bcc Mo Σ7(321)[1̄11] symmetric tilt GB with H solute, interstitial, 2.69 solute atoms/nm² by r2SCAN + Landauer transport (remark: this method missed its lab check on pure metals' clean boundaries; may not be converged) -> additional specific resistance due to the solute 0.006 fΩ m², specific resistance 0.772 fΩ m², mean probability of electron backscattering at the interface 47.9 %, area-normalized Landauer conductance 0.6201 ×10¹⁵ S/m²
Ag impurity in the coherent twin boundary (Σ3 [11̄0](111) symmetric tilt) of FCC Cu, dopant on Cu site, 6.02 dopant atoms/nm² by r2SCAN + Landauer transport (remark: this method missed its lab check on pure metals' clean boundaries; the solute hardly binds there; the solute's site lies off the boundary plane; may not be converged) -> additional specific resistance due to the solute 0.0589 fΩ m², specific resistance 0.0840 fΩ m², mean probability of electron backscattering at the interface 8.57 %, area-normalized Landauer conductance 1.020 ×10¹⁵ S/m²
Cl solute at the Ir Σ5(210)[001] STGB (fcc), dopant on Ir site, 3.03 dopant atoms/nm² by r2SCAN + Landauer transport (remark: this method missed its lab check on pure metals' clean boundaries) -> additional specific resistance due to the solute 0.138 fΩ m², specific resistance 0.596 fΩ m², mean probability of electron backscattering at the interface 55.0 %, area-normalized Landauer conductance 0.9225 ×10¹⁵ S/m²
B impurity in the coherent twin boundary (Σ3 [11̄0](111) symmetric tilt) of FCC Rh, interstitial, 1.33 solute atoms/nm² by PBEsol + Landauer transport (remark: the same calculation in r2SCAN missed its lab check on pure metals' clean boundaries; the solute hardly binds there; the solute's site lies off the boundary plane; may not be converged) -> additional specific resistance due to the solute 0.0254 fΩ m², specific resistance 0.103 fΩ m², mean probability of electron backscattering at the interface 18.5 %, area-normalized Landauer conductance 1.792 ×10¹⁵ S/m²
70° asymmetric grain boundary (10 6̄ 4̄ 1)/(8 6̄ 2̄ 9̄) containing H solute atoms in close-packed hexagonal Ru, lowest arrangement found, 1.99 solute atoms per nm² by PBEsol + Landauer transport (remark: the same calculation in r2SCAN missed its lab check on pure metals' clean boundaries) -> additional specific resistance due to the solute -0.007 fΩ m², specific resistance 0.756 fΩ m², mean electron reflection probability for incidence from the (10 6̄ 4̄ 1) grain 51.3 %, mean electron reflection probability for incidence from the (8 6̄ 2̄ 9̄) grain 57.2 %, area-normalized Landauer conductance 0.7182 ×10¹⁵ S/m²
Ni-for-Si substitution at the (011) twin boundary of C54-TiSi₂, coverage of 3.53 solute atoms per nm², with c the longest axis and a the shortest by r2SCAN + Landauer transport (remark: this method missed its lab check on pure metals' clean boundaries; may not be converged) -> additional specific resistance due to the solute 1.13 fΩ m², specific resistance 1.96 fΩ m², mean probability of electron backscattering at the interface 54.4 %, area-normalized Landauer conductance 0.2784 ×10¹⁵ S/m²
Ag substituting for Ru at the Σ3 (112)[11̄0] symmetric tilt grain boundary in CsCl-type RuAl, solute coverage of 1.15 nm⁻² by PBEsol + Landauer transport (remark: the same calculation in r2SCAN missed its lab check on pure metals' clean boundaries; the solute hardly binds there; the solute's site lies off the boundary plane; may not be converged) -> additional specific resistance due to the solute 0.040 fΩ m², specific resistance 0.662 fΩ m², mean probability of electron backscattering at the interface 47.5 %, area-normalized Landauer conductance 0.7172 ×10¹⁵ S/m²
NiAl (CsCl prototype) with Al replaced by W at the Σ5 [001](310) STGB, solute coverage of 1.29 nm⁻² by PBEsol + Landauer transport (remark: the same calculation in r2SCAN missed its lab check on pure metals' clean boundaries; may not be converged) -> additional specific resistance due to the solute 0.36 fΩ m², specific resistance 0.916 fΩ m², mean probability of electron backscattering at the interface 48.0 %, area-normalized Landauer conductance 0.5237 ×10¹⁵ S/m²